DFT results

| Compound | Symmetry | Case | Functional | Remark | Enthalpy referenced to the 2H polymorph with trigonal prismatic coordination [meV per atom] |
|---|---|---|---|---|---|
| niobium disulfide | Pa-3, cubic | under an applied pressure of 8 GPa | rVV10 | doubtful: it includes the strain energy of another functional's geometry | 343.6 |
| 1T-tungsten disulfide | - | under an applied pressure of 1 GPa | SevenNet-l3i5 (machine-learned potential) | doubtful: it includes the strain energy of another functional's geometry | 236.4 |